DFT results

When a (100)-oriented surface of tetragonal CuHfPdPt [No. 119] (9.9 Å thick) is calculated with DFT-PBEsol, the density of electronic states g(E) within roughly 0.2 eV on either side of the Fermi level is 0.666 states/eV per atom.
When a (10-10) film of Ge<sub>3</sub>La<sub>2</sub>Mg<sub>6</sub> (thickness ≈ 7 Å, indices referred to the ordered cell, Sn substituted for the outermost Ge) is calculated with optB86b-vdW, the density of electronic states g(E) within roughly 0.2 eV on either side of the Fermi level is 0.560 states/eV per atom.
We ran vdW-DF-C09 on rhombohedral Ag<sub>5</sub>Al<sub>2</sub> [No. 166] and found that its density of electronic states g(E) within roughly 0.2 eV on either side of the Fermi level is 0.278 states/eV per atom.
We ran r2SCAN+rVV10 on the (100) surface of Mo3CoNi2Si3 [Imm2] (3.7 Å film) and found that its density of electronic states g(E) within roughly 0.2 eV on either side of the Fermi level is 0.793 states/eV per atom.
When a (11-20)-oriented surface of hexagonal close-packed Sn (6.7 Å thick) is calculated with DFT-PBEsol (remark: doubtful), the density of electronic states g(E) within roughly 0.2 eV on either side of the Fermi level is 0.363 states/eV per atom.
When a (101) film of Ga<sub>2</sub>Ni<sub>2</sub>Sr (thickness t ≈ 12 Å (ordered-cell indices)) is calculated with DFT-PBEsol, the density of electronic states g(E) within roughly 0.2 eV on either side of the Fermi level is 0.571 states/eV per atom.
When a (10-10)-oriented surface of hexagonal HfSc<sub>2</sub>Zn<sub>6</sub> [No. 191] (6.4 Å thick) is calculated with r2SCAN+SOC, the density of electronic states g(E) within roughly 0.2 eV on either side of the Fermi level is 0.983 states/eV per atom.
We ran DFT-PBEsol on the (11-20) surface of Ti4C2PSe [P-6m2] (6.4 Å film) and found that its density of electronic states g(E) within roughly 0.2 eV on either side of the Fermi level is 0.538 states/eV per atom.
We ran DFT-r2SCAN on a (101)-oriented surface of tetragonal GaNb<sub>4</sub>Sb<sub>2</sub> [No. 140] (8.9 Å thick) and found that its density of electronic states g(E) within roughly 0.2 eV on either side of the Fermi level is 0.610 states/eV per atom.
When a (110)-oriented surface of L21 AlFe<sub>2</sub>Ti (8.1 Å thick) is calculated with TM (remark: doubtful), the density of electronic states g(E) within roughly 0.2 eV on either side of the Fermi level is 0.785 states/eV per atom, the degree of spin polarisation around E<sub>F</sub> is -43.18 % and the largest local spin magnetic moment μ<sub>spin</sub> is 1.864 μB.
When a (11-20)-oriented surface of rhombohedral BaGaNiPd [No. 160] (6.4 Å thick) is calculated with DFT-r2SCAN, the density of electronic states g(E) within roughly 0.2 eV on either side of the Fermi level is 0.506 states/eV per atom.
When a (0001)-oriented surface of rhombohedral Mo<sub>3</sub>Nb [No. 166] (3.7 Å thick) is calculated with DFT-PBEsol, the density of electronic states g(E) within roughly 0.2 eV on either side of the Fermi level is 0.976 states/eV per atom.
When a (010)-oriented surface of orthorhombic B<sub>4</sub>Fe<sub>3</sub> [No. 71] (7.4 Å thick) is calculated with GAM, the density of electronic states g(E) within roughly 0.2 eV on either side of the Fermi level is 0.619 states/eV per atom, the degree of spin polarisation around E<sub>F</sub> is -50.10 % and the largest local spin magnetic moment μ<sub>spin</sub> is 1.904 μB.
When a (10-10) film of InBiO2 (about 9 Å thick (on the ordered crystal's own axes), with As for the outermost Bi) is calculated with DFT-HSE06, the density of electronic states g(E) within roughly 0.2 eV on either side of the Fermi level is 0.181 states/eV per atom.
We ran DFT-r2SCAN on the (110) surface of MgAg2TeSe4 [Imma] (11.1 Å film) and found that its density of electronic states g(E) within roughly 0.2 eV on either side of the Fermi level is 0.401 states/eV per atom.
We ran DFT-HSE06 on a (0001)-oriented surface of hexagonal Ag<sub>3</sub>In<sub>3</sub>Zn [No. 194] (4.5 Å thick) (remark: doubtful) and found that its density of electronic states g(E) within roughly 0.2 eV on either side of the Fermi level is 0.454 states/eV per atom.
When a (10-10)-oriented surface of hexagonal Fe<sub>3</sub>Hf<sub>2</sub>Sn [No. 194] (13.1 Å thick) is calculated with DFT-r2SCAN, the density of electronic states g(E) within roughly 0.2 eV on either side of the Fermi level is 0.551 states/eV per atom, the degree of spin polarisation around E<sub>F</sub> is -5.70 % and the largest local spin magnetic moment μ<sub>spin</sub> is 2.835 μB.
When tetragonal GaRh<sub>2</sub>SiY [No. 129] is calculated with DFT-r2SCAN, the density of electronic states g(E) within roughly 0.2 eV on either side of the Fermi level is 0.585 states/eV per atom.
We ran mBEEF on a (100)-oriented surface of tetragonal BiGe<sub>2</sub>HfO<sub>8</sub> [No. 119] (3.4 Å thick) and found that its density of electronic states g(E) within roughly 0.2 eV on either side of the Fermi level is 0.138 states/eV per atom.
When a sheet of Hf2TaS4Se2 [C2/m] (2 layers) is calculated with HSE06+D3(BJ), the density of electronic states g(E) within roughly 0.2 eV on either side of the Fermi level is 0.262 states/eV per atom.
When a (110)-oriented surface of tetragonal Co<sub>2</sub>Ga<sub>3</sub>Ni [No. 123] (3.9 Å thick) is calculated with r2SCAN+rVV10, the density of electronic states g(E) within roughly 0.2 eV on either side of the Fermi level is 0.334 states/eV per atom, the degree of spin polarisation around E<sub>F</sub> is 12.56 % and the largest local spin magnetic moment μ<sub>spin</sub> is 1.746 μB.
When a (100)-oriented surface of tetragonal La<sub>2</sub>MgN<sub>2</sub> [No. 139] (9.3 Å thick) is calculated with MS0, the density of electronic states g(E) within roughly 0.2 eV on either side of the Fermi level is 0.476 states/eV per atom.
We ran r2SCAN+rVV10 on tetragonal CoGa<sub>2</sub> [No. 139] and found that its density of electronic states g(E) within roughly 0.2 eV on either side of the Fermi level is 0.523 states/eV per atom.
We ran r2SCAN+rVV10 on a (100)-oriented surface of tetragonal AsNi<sub>5</sub>Zn<sub>2</sub> [No. 139] (5.4 Å thick) and found that its density of electronic states g(E) within roughly 0.2 eV on either side of the Fermi level is 0.878 states/eV per atom.